DFT results

- YTi$_2$Pt$_2$ (#139): DFT (r2SCAN) per-atom electron population of the occupied Y(4d) states 2.0, centroid of the occupied Y 4d PDOS (E$_F$ = 0) -2.14 eV, per-atom electron population of the occupied Ti(3d) states 2.9, centroid of the occupied Ti 3d PDOS (E$_F$ = 0) -2.29 eV, per-atom electron population of the occupied Pt(5d) states 8.8, centroid of the occupied Pt 5d PDOS (E$_F$ = 0) -4.45 eV